Computed values

clean rutile TiO$_{2}$ (110) surface, ordered monolayer of the amine C18H39N (R-NH2 → RNH2*, R = octadecyl), 3.49 molecules/nm², 2 per cell by rev-vdW-DF2 (remark: this kind of calculation missed its lab check; sensitive to the slab's thickness; such tilts were far too large) → average angle between the molecular tails and the surface normal 54 deg
clean Ir(111) single-crystal surface, ordered monolayer of the carboxylic acid C13H10O2 (R-COOH → RCOO* + ½ H2, R = biphenyl-4-yl), 4.49 molecules/nm², 2 per cell by rev-vdW-DF2 (remark: this kind of calculation missed its lab check; such tilts were far too large) → average angle between the molecular tails and the surface normal 4 deg
bare monoclinic ZrO2(001), ordered monolayer of the sulfonic acid C4H10O3S (R-SO3H → RSO3* + H*, R = butyl, H* on a surface anion), 2.48 molecules per nm², 2 per cell by rev-vdW-DF2 (remark: this kind of calculation missed its lab check; such tilts were far too large; includes a rearrangement of the surface) → average angle between the molecular tails and the surface normal 61.5 deg
bare hexagonal La2O3(0001), ordered monolayer of the carboxylic acid C5H10O2 (R-COOH → RCOO* + H*, R = butyl, H* on a surface anion), 2.99 molecules per nm², 2 per cell by rev-vdW-DF2 (remark: this kind of calculation missed its lab check; such tilts were far too large; includes a rearrangement of the surface) → average angle between the molecular tails and the surface normal 68.5 deg